DFT results

With r2SCAN+rVV10, we obtain for polar orthorhombic (Pca21) Hf0.5Zr0.5O2 with Ce on 6.25% of the cation sites (clamped to the polar phase's (111) plane at +2% biaxial strain, in its own lowest orientation, one quasi-random Hf15Zr15Ce2O64 cell) (remark: not checked against measurements) a relative energy (polar Pca2_1 film = 0) of 0.0 meV per formula unit.
With r2SCAN, we obtain for Sr-doped antipolar orthorhombic Pbca ZrO2 with 3.12% Sr on the cation sites and 1.56% charge-compensating O vacancies on the O sites (epitaxially strained to the (001) plane of the polar phase at +1% biaxial strain, in its own lowest-energy orientation, single Zr31SrO63 SQS) (remark: not checked against measurements) a relative energy (polar Pca2_1 film = 0) of -13.4 meV per formula unit.